* monoclinic SrSnP2O8 [C2/c, #15], self-trapped electron: r²SCAN trapping energy 1.01 eV, level below conduction band 2.79 eV, distortion energy 1.78 eV, hopping barrier 0.61 eV